formula	symmetry	method	result
perovskite CrPuO3	-	r²SCAN+U	average electron effective mass 3.30 m_0
LaMg2Rh2	I4/mmm	r²SCAN	plasma energy ħω_p 4.16 eV; √⟨v_F²⟩ 5.56 ×10⁵ m/s; figure of merit ρ_0λ 17.0 ×10⁻¹⁶ Ω m²; ħω_p,min 3.57 eV; highest plasma frequency ω_p in any direction 5.13 eV; ρ_0λ along the best axis 11.4 ×10⁻¹⁶ Ω m²